First-principles data

compound & space group & functional & result \\
\hline
ordered GaP$_{0.875}$As$_{0.125}$ & Fmm2 & r²SCAN & unit-cell parameter a 7.743 Å; unit cell dimension b 15.49 Å; unit-cell parameter c 10.95 Å; density ρ 4.298 g/cc; mean distance to the closest neighbouring atom 2.362 Å \\
CuSc$_{2}$ & I4/mmm & r²SCAN & density ρ 4.236 g/cc; mean distance to the closest neighbouring atom 2.787 Å; unit-cell parameter a 3.222 Å; unit-cell parameter c 11.59 Å; average Cu-site bond length (12 nearest neighbors) 2.932 Å \\